First-principles data

PBEsol predicts that Hf2ZrC3 in P2/m has a mean distance from C to its 6 nearest neighbours of 2.314 Å.